DFT-r2SCAN run on C4 K1 N3 (space group P1̄) finished: atomic volume = 17.9 Å^3/atom
r2SCAN+U+rVV10 run on TlVHBr2 (space group Amm2) finished: ρ_calc = 5.48 g/cc, signed distance to the hull of all other phases (positive above) = 93 meV atom⁻¹
r2SCAN+rVV10 run on Cd2 Fe2 Mn5 S10 (space group C2) finished: computed direct band gap = 0.42 eV
r2SCAN+rVV10 run on Cs3Zn4Sb5O18 (space group P321) finished: shear modulus G = 24 GPa, E-modulus = 63 GPa